formula; symmetry; method; remark; E_mix (ref. NiAl and AgAl, both Pm-3m) [meV atom⁻¹]
NiAg7Al8; Pm-3m; r2SCAN; doubtful: the cell and its end members may not have kept one structure; 7.172